Simulation summary

We ran harmonic transition-state theory on rev-vdW-DF2 on the surface reaction HN(CH3)2_ads → CH3NHCH2_ads + H_ads on single-crystal W(110) (remark: this method missed its lab check on barriers) and found that its log10 of the forward rate coefficient in s⁻¹ at 200 °C is 7.5, its log10 of the forward rate coefficient in s⁻¹ at 300 °C is 8.3, its log10 of the forward rate coefficient in s⁻¹ at 400 °C is 8.9, its log10 k_b (s⁻¹ per site, unit coverages) at 300 °C is 1.1 and its log10 of the reactive sticking coefficient at 300 °C is 0.0. We ran ωB97M-V//ωB97X-D3(BJ) on the gas-phase dissociation IrCl(PF3)⁻ → IrCl + PF3⁻ (remark: not checked against measurements) and found that its dissociation energy at 0 K is 5.94 eV. We ran r2SCAN+rVV10 on a surface Ru atom (bonded to 6 Al and 4 Ru, and to F and Si of the adsorbate; level with the adsorbate-free surface's top heavy atom) beside intact adsorbed SiF4 on bare RuAl(110) surface (coverage 1.00 × 10¹⁴ cm⁻²) (remark: partly dissociated, with a bond stretched by over 18%; at best metastable, as a reacted form is lower) and found that its min. Ru-Al bond distance is 2.55 angstrom, its longest Ru–Al bond is 2.64 angstrom, its smallest bonded Ru–Ru distance is 2.95 angstrom, its maximum Ru–Ru bond length is 3.06 angstrom, its bond length between surface Ru and adsorbate F is 2.36 angstrom and its bond length between surface Ru and adsorbate Si is 2.77 angstrom. When the gas-phase dissociative ionization e⁻ + Si(allyl)Cl3 → SiCl3 + allyl⁺ + 2 e⁻ is calculated with CCSD(T)//ωB97X-D3(BJ) (remark: not checked against measurements), the 0 K thermochemical limit for the reaction is 11.45 eV. When Gd-doped wurtzite GaN with Gd on 4.17% of cation sites (fully relaxed, single Ga46Gd2N48 SQS) is calculated with r2SCAN+rVV10 (remark: not checked against measurements), the longitudinal wave velocity along the c axis at constant electric displacement is 7.75 km/s. We ran HSE06 on an O vacancy holding one H in amorphous In-Ga oxide (In:Ga = 2:1) (mean over 8 sites with 2 In + 1 Ga around the site, Fermi level at the conduction band minimum, against ½O2 and ½H2) (remark: a learned potential made the glass; not checked against measurements; some of its traps are shallow in r2SCAN, and may ionise in a larger cell) and found that its formation energy at charge -1 is 4.90 eV. We ran r2SCAN on an O atom (bonded to 2 Ga and 2 Zn; 2.43 Å from the defect) at interstitial H (charge -1; as H on metal; nearest metals Zn at 1.7 Å, Ga at 1.8 Å, Zn at 2.7 Å, Ga at 2.9 Å and Zn at 3.0 Å) in am-InGaZnO4 (remark: such values missed their lab check; a learned potential made the glass; usually not the lowest form at this charge) and found that its ¹⁷O quadrupole coupling C_Q (eQV_zz/h) is -3.63 MHz and its EFG tensor asymmetry is 0.81. We ran HSE06-D3(BJ)//r2SCAN+rVV10 on the reaction Al* + 3 F* + 2 PMe3(g) → Al vacancy + AlF3(PMe3)2(g) at a top Al atom (originally bonded to 2 O and 2 F) on a-Al2O3 with an areal fluorine density of 7.2×10¹⁴ cm⁻² (surface unit cell of 1.11 nm²) (remark: not checked against measurements; one patch of a glass that a learned potential made; the surface is metastable, as it has a lower form) and found that its net reaction energy per atom removed is 0.91 eV. We ran r2SCAN+rVV10 on La-doped wurtzite AlN with La on 16.7% of cation sites ((0001) film, 0% biaxial strain, one Al40La8N48 SQS) and found that its mean Al charge state from Bader partitioning, positive for electron loss is 2.48 e, its mean La charge state from Bader partitioning, positive for electron loss is 1.81 e and its mean N charge state from Bader partitioning, positive for electron loss is -2.37 e. When Al impurity in Ti (titanium) in No. 194 is calculated with PBEsol on r2SCAN geometries (remark: the same calculation in r2SCAN missed its lab check on differences between solutes), the equilibrium vacancy-mechanism diffusion activation energy Q, measured from its lowest-energy site is 3.04 eV. We ran PBEsol + Boltzmann transport with a constant mean free path on Sc4Rh7Ge6 in Im-3m (r2SCAN structure) (remark: the same calculation in r2SCAN missed its lab check) and found that its ordinary R_H at 295 K (low-field limit, negative if electron-like) is 5.09 ×10⁻¹⁰ m³/C. We ran optB88-vdW//rev-vdW-DF2 on CH3CC(a) → CH2CC(a) + H(a) on the Al-terminated (001) face of θ-CuAl2 (remark: not checked against measurements; the surface itself rearranges) and found that its surface reaction energy ΔE, each adsorbate in its own cell is -0.08 eV. When Ge-H bond cleavage in GeH2(SiH3)-H (SiGe cluster model) by aqueous OH⁻ (3 extra explicit H2O, [etchant] = 1 M, direct route, no adduct) is calculated with ωB97M-V/SMD//B3LYP-D4 (remark: this method missed its lab check), the electronic energy of the pre-reaction complex with respect to the separated reactants is -17.8 kJ mol⁻¹, the ΔE_elec(separated reactants → IM, bond cleaved, new group on the centre) is 59.9 kJ mol⁻¹, the electronic energy change from the isolated reactants to transition state 2 (hydrogen transfer) is 71.7 kJ mol⁻¹ and the electronic energy of the post-reaction complex with respect to the separated reactants is -5.4 kJ mol⁻¹. When intact adsorbed H2O2 on dried amorphous SiO2, with strained, exposed Si and 1.4 free OH per nm² (coverage 0.69 per nm²) is calculated with r2SCAN on r2SCAN+rVV10 geometries (remark: one small patch, and a learned potential made the glass; the surface is metastable, as it has a lower form), the adsorbate-induced vacuum level shift relative to the adsorbate-free surface is -0.10 eV. When the reaction ZrCl4(OH2)(g) → ZrCl4(g) + H2O(g) is calculated with r2SCAN-D4//ωB97X-D3(BJ) (remark: not checked against measurements), the bond cleavage energy at 0 K is 0.61 eV. When the gas-phase electron-impact dissociative ionization e + CH3CF=CH2 → CH2CFCH2⁺ + H + 2e (parent molecule: 2-fluoropropene) is calculated with r2SCAN-D4//ωB97X-D3(BJ), the 0 K thermochemical limit for the reaction is 12.22 eV. When a free-standing 0.98 nm diameter [111] nanowire of CoSi in P213 (54 atoms per repeat, as Co27Si27) is calculated with r2SCAN, the fractional coordination loss 1 − ⟨Z⟩/Z_bulk of the ideal cut (neighbors within 2.75 Å) is 25 % and the fraction of undercoordinated atoms in the ideal bulk-cut structure is 72 %. We ran RPBE on r2SCAN+rVV10 geometries on a shorted MFM stack of RhAl(110)/o-HfO2(001) (Pca21)/RhAl(110) (8 cation layers thick, CsCl-type RhAl strained to match the film, abrupt interfaces, single domain, polarization referenced to cubic fluorite) (remark: the same calculation in r2SCAN+rVV10 missed its lab check; includes any change in the interface's bonding) and found that its ΔΦ_B for electrons (P away from electrode − P toward electrode) is -0.36 eV. When the gas-phase dissociation Rh(hfac)(cod)⁻ → Rh(cod) + hfac⁻ (cod: 1,5-cyclooctadiene, hfac: hexafluoroacetylacetonato) is calculated with ωB97M-V//ωB97X-D3(BJ) (remark: not checked against measurements), the dissociation energy at 0 K is 2.12 eV. We ran r2SCAN ΔSCF on HSE06 geometries on an O atom (bonded to 1 H at 0.97 Å and 1 Si at 1.60 Å with an angle of 125°; bonded to the added H; 1.2 Å into the amorphous SiO2 from the interface at the C face (000-1) of 4H-SiC) at interstitial H (charge 0; spin moment 1 μB; 1.0 Å into the amorphous SiO2 from the interface at the C face (000-1) of 4H-SiC) in a stack of nitrided SiO2 on the polar faces of 4H-SiC (remark: atoms' shifts narrowly missed their lab check; one small model of the interface; the mean of any spin-split line; the H stays a proton, with its electrons on the stack's own atoms) and found that its O 1s core-level shift relative to the same atom in the defect-free structure is -0.01 eV. When the ionizing collision of an electron with a free CClI2 molecule producing CClI + I⁺ + 2e is calculated with PBE0-D3(BJ)//ωB97X-D3(BJ) (remark: not checked against measurements), the 0 K thermochemical limit for the reaction is 12.36 eV. When Br loss from SiBr2Cl* to give SiBrCl* and Br* on the Si-terminated (10-11) facet of hexagonal-phase MoSi2 is calculated with harmonic transition-state theory on r2SCAN+rVV10//rev-vdW-DF2 (remark: the same calculation in rev-vdW-DF2 missed its lab check on barriers; the surface itself rearranges), the log10 of the forward rate coefficient in s⁻¹ at 200 °C is 11.0, the log10 of the forward rate coefficient in s⁻¹ at 300 °C is 11.3, the log10 of the forward rate coefficient in s⁻¹ at 400 °C is 11.5 and the log10 k_b (s⁻¹ per site, unit coverages) at 300 °C is 2.7. When Sb substituting for S (Sb_{S}) in rhombohedral molybdenum disulfide (Wyckoff 3a site with 3 Mo neighbours, mean distance 2.40 Å, chemical potentials set to the elemental phases) is calculated with rev-vdW-DF2 with HSE06 band edges (remark: not converged with the cell's size; not checked against measurements), the E_form (E_F at midgap) is 1.90 eV and the favoured charge state with the Fermi energy at the middle of the band gap is -1 e. We ran ωB97M(2)//PBE0-D3(BJ) on the gas-phase reaction ZnFCl → ZnCl + F and found that its bond dissociation enthalpy, ΔH_298 is 502.1 kJ mol⁻¹.